| Crystal | Case | Theory | Distance from the V atom to its nearest neighbour, Si (charge 0) [Å] | Displacement of the V atom from the lattice site (charge 0) [Å] | Distance from the V atom to its nearest neighbour, Si (charge -1) [Å] | Displacement of the V atom from the lattice site (charge -1) [Å] |
|---|---|---|---|---|---|---|
| zinc-blende GeSi | vanadium substitutional on Ge | DD-RSH-CAM | 2.47 | 0.30 | 2.42 | 0.14 |